{"compound": "ZnInTe", "space_group": "Imm2", "method": "r2SCAN+rVV10", "net spin moment [μ_B/atom]": 0.00}
{"compound": "Ru2VO5", "space_group": "P1", "method": "r2SCAN+U", "net spin moment [μ_B/atom]": 0.00}
{"compound": "TiV2Al", "space_group": "F-43m", "method": "DFT (PBEsol)", "net spin moment [μ_B/atom]": 0.00}
{"compound": "Cs2BeCl4", "space_group": "Pnma", "method": "r2SCAN0", "net spin moment [μ_B/atom]": 0.00}
{"compound": "Pd2C", "space_group": "Amm2", "method": "r2SCAN meta-GGA", "net spin moment [μ_B/atom]": 0.00}
{"compound": "AlTiN", "space_group": "R3m", "method": "r2SCAN meta-GGA", "net spin moment [μ_B/atom]": 0.00}
{"compound": "NaCa6NiGe2O12", "space_group": "R32", "method": "r2SCAN meta-GGA", "net spin moment [μ_B/atom]": 0.00}
{"compound": "PdTiS2", "space_group": "P-1", "method": "r2SCAN+rVV10", "net spin moment [μ_B/atom]": 0.00}
{"compound": "CrS", "space_group": "P21/c", "method": "HSE06 hybrid DFT", "net spin moment [μ_B/atom]": 0.00}
{"compound": "Ti6V9Al", "space_group": "Pm-3m", "method": "r2SCAN meta-GGA", "net spin moment [μ_B/atom]": 0.00}
{"compound": "Mn4Ge", "space_group": "C2/m", "method": "r2SCAN meta-GGA", "net spin moment [μ_B/atom]": 0.00}
{"compound": "La21Fe8C12Sb7", "space_group": "Fm-3m", "method": "r2SCAN meta-GGA", "net spin moment [μ_B/atom]": 0.00}
{"compound": "Sr2LaO3", "space_group": "Pnma", "method": "r2SCAN meta-GGA", "net spin moment [μ_B/atom]": 0.00}
{"compound": "ScZrTa3WC4", "space_group": "R3m", "method": "r2SCAN meta-GGA", "net spin moment [μ_B/atom]": 0.00}
{"compound": "Ba2Sr2Ag2PbBi2Te6", "space_group": "R-3m", "method": "r2SCAN+rVV10", "net spin moment [μ_B/atom]": 0.00}
{"compound": "YHfGe2N5", "space_group": "P21/m", "method": "r2SCAN meta-GGA", "net spin moment [μ_B/atom]": 0.00}
{"compound": "CuMgFeO4", "space_group": "Imma", "method": "r2SCAN+U", "net spin moment [μ_B/atom]": 0.00}
{"compound": "BaCuCdAlSe4", "space_group": "I-4", "method": "r2SCAN+rVV10", "net spin moment [μ_B/atom]": 0.00}
{"compound": "Na2VO(SO4)2", "space_group": "Cc", "method": "r2SCAN+U+rVV10", "remark": "the magnetic order is undecided", "net spin moment [μ_B/atom]": 0.00}
{"compound": "NiCu6Sn", "space_group": "C2/m", "method": "r2SCAN meta-GGA", "net spin moment [μ_B/atom]": 0.00}
{"compound": "LiV4O6", "space_group": "Ia-3", "method": "r2SCAN meta-GGA", "remark": "the magnetic order is undecided", "net spin moment [μ_B/atom]": 0.00}
{"compound": "ScZr2NbFe8", "space_group": "P3m1", "method": "r2SCAN+rVV10", "net spin moment [μ_B/atom]": 1.21}
{"compound": "SrAgAl", "space_group": "Pnnm", "method": "r2SCAN meta-GGA", "net spin moment [μ_B/atom]": 0.00}
{"compound": "Bi2SiSe5", "space_group": "P21/c", "method": "r2SCAN+rVV10", "net spin moment [μ_B/atom]": 0.00}
{"compound": "Zn2MoO5", "space_group": "C2", "method": "r2SCAN meta-GGA", "net spin moment [μ_B/atom]": 0.00}
{"compound": "V12Cu3Ga4AlN4", "space_group": "R3", "method": "r2SCAN meta-GGA", "net spin moment [μ_B/atom]": 0.00}
{"compound": "SrMg5Ge3", "space_group": "P63/m", "method": "r2SCAN meta-GGA", "net spin moment [μ_B/atom]": 0.00}
{"compound": "Y2Cu3As4", "space_group": "P4mm", "method": "r2SCAN+rVV10", "net spin moment [μ_B/atom]": 0.00}
{"compound": "NiScAlS4", "space_group": "Imma", "method": "r2SCAN+rVV10", "net spin moment [μ_B/atom]": 0.00}
{"compound": "IrCdIn", "space_group": "Pmmm", "method": "r2SCAN+rVV10", "net spin moment [μ_B/atom]": 0.00}
{"compound": "ZrVGe2", "space_group": "P4/nmm", "method": "r2SCAN meta-GGA", "remark": "the magnetic order is undecided", "net spin moment [μ_B/atom]": 0.00}
{"compound": "Ti2MnIn", "space_group": "P4/mmm", "method": "r2SCAN meta-GGA", "net spin moment [μ_B/atom]": 0.00}